When tetragonal ordered Cd₀.₅Zn₀.₅Te in I4̄2d is calculated with r²SCAN, the enthalpy of formation is -0.6 eV/atom.
When CsCuZrS3 in Cmcm is calculated with HSE06, the enthalpy of formation is -1.4 eV/atom.
When Li4SnSe4 in Pnma is calculated with r²SCAN+rVV10, the enthalpy of formation is -1.1 eV/atom.
When rhombohedral LiSbO₃ in R3c is calculated with HSE06, the enthalpy of formation is -1.7 eV/atom.